Calculated properties

[PBEsol+D3] GaB4P5 (Imm2), neutral F interstitial, 30-atom cell, from the pure elements (remark: doubtful: it includes the strain energy of another functional's geometry): formation energy = 0.43 eV
[r2SCAN meta-GGA] Ti6NbBi (Amm2), neutral v_Ti (site 3 of 4), simulation box of 32 atoms: largest shift of a host atom = 0.421 Å
[DFT (PBEsol)] Cs2PbF6 (P-3m1), neutral Cs vacancy, 27-atom cell, from the pure elements: formation energy = 7.26 eV
[EAM (force field)] MoNiCu (P-6m2): shear modulus (Hill average) = 44.93 GPa, Young's modulus (Hill average) = 120.5 GPa, elastic constant C11 = 214.3 GPa, elastic constant C12 = 98.99 GPa, elastic constant C13 = 63.20 GPa, elastic constant C33 = 252.6 GPa
[r2SCANh] ZnWO4 (P2/c), Ru substituting for W, 1 in 4: calculated gap between filled and empty levels = 1.329 eV, net spin moment of the cell = 2 μB, largest spin moment on one atom = 1.014 μB
[BLYP] Ba2Pt6SnGe (C2/m), neutral H_i, simulation box of 30 atoms: density of states within about 0.4 eV of the Fermi level = 0.345 states/eV per atom
[PET-MAD-S 1.6 (machine-learned potential)] Ta12SnAu3 (Fm-3): bulk modulus = 170 GPa
[r2SCAN meta-GGA] Hf2Nb16C15 (C2/m), middle impurity pair: shortest distance between the two Hf atoms = 4.347 Å
[DFT-LDA] Ca5MgS6 (C2/m) (remark: doubtful: it includes the strain energy of another functional's geometry): formation energy = -2.20 eV per atom
[HISS+SOC] CuIn2Sb2 (P2_1/c): calculated band gap = 0.00 eV
[r2SCAN+rVV10] MgGe2I6 (C2/m): calculated smallest direct gap = 2.554 eV
[r2SCAN meta-GGA] (0 1 0)-oriented ordered PbS0.5Se0.5 surface (Fmmm), film thickness 15.0 Å: surface energy = 0.24 J/m²
[M06-HF] ScSbO4 (P2_1/c): calculated band gap = 11.71 eV
[vdW-DF2] Sr4SbAsBr2 (I-4m2): hole mass (harmonic mean over directions) = 0.609 m_e, shear modulus (Hill average) = 17.28 GPa, Young's modulus (Hill average) = 43.36 GPa, highest zone-centre vibration of the computed cell = 160.4 cm⁻¹, Poisson's ratio (Hill average) = 0.255, longitudinal speed of sound in a polycrystal = 3.617 km/s
[rev-vdW-DF2] Pt3Sn2SeS9 (Cm): hole mass (harmonic mean over directions) = 0.695 m_e
[HSE06 hybrid DFT] Bi4As3 (R-3m), neutral C interstitial, 28-atom cell: density of states within about 0.4 eV of the Fermi level = 0.435 states/eV per atom
[DFT-LDA] BaMgInGa3 (P3m1) (remark: doubtful: it includes the strain energy of another functional's geometry): energy of mixing from BaMgGa4 and BaMgIn4 in the P6/mmm structure = 23.64 meV/atom
[HSE06+D3(BJ)] V2Sn3Se10 (C2/m): largest spin moment on one atom = 1.768 μB
[TM] palmierite-type Sr3V2O8, Ce_V, 1 out of 4 (remark: doubtful: the moment doesn't fit the electron count, so bands are partly filled on this k-mesh): net spin moment of the cell = 0.875 μB, largest spin moment on one atom = 0.199 μB
[HSE06 hybrid DFT] GaAl2B2As5 (R3m), (11-20) surface, 7.5 Å film: calculated band gap = 1.51 eV
[DFT (PBEsol)] (11-20)-oriented Ti4C2SbP surface (P-6m2), film thickness 4.8 Å: work function = 4.14 eV
[HISS] La2Au4GaSi3 (P-4m2), neutral v_Au (site 3 of 3), simulation box of 30 atoms: density of states within about 0.4 eV of the Fermi level = 0.307 states/eV per atom
[BEEF-vdW] (1 0 0)-oriented B2NP surface (P-4m2), film thickness 4.3 Å: surface energy = 1.76 J/m²
[DFT (PBEsol)] (11-20)-oriented MnCoGe surface (P6_3/mmc), film thickness 8.0 Å: surface energy = 1.96 J/m²
[PET-OMat-S (machine-learned potential)] TiNb2Zn6 (P6/mmm): lowest optical phonon at the zone centre (negative if imaginary) = 85.08 cm⁻¹
[DFT (PBEsol)] Cu2NiAsS4 (I-42m), Cd substituting for Ni, 1 in 4: density of states within about 0.4 eV of the Fermi level = 0.461 states/eV per atom
[SevenNet-l3i5 (machine-learned potential)] IrNi7GeSi7 (Pm), Zn_Ni (site 7 of 7), 1 out of 14: substitution energy = 1.12 eV
[DFT (PBEsol)] (1 0 0)-oriented IrAgGe2 surface (Pmn2_1), film thickness 5.5 Å: work function = 4.36 eV
[MACE-MPA-0 (machine-learned potential)] MnNiN2 (I-42d): volume = 9.9 Å³ per atom
[GW (G₀W₀@HSE06)] LiLa2FeO6 (R-3), Ti_La, 1 out of 8 (remark: not the ground state; doubtful): calculated widest gap near the Fermi level = 2.253 eV, calculated gap between filled and empty levels = 2.253 eV
[r2SCAN meta-GGA] Ba8AuAg3 (R-3m), neutral Au_Ag, simulation box of 24 atoms: mean outward shift of the defect site's first shell of neighbours = -0.062 Å, largest shift of a host atom = 0.065 Å
[r2SCAN+SOC] HfRuCoAl (F-43m): density of states within about 0.4 eV of the Fermi level = 0.159 states/eV per atom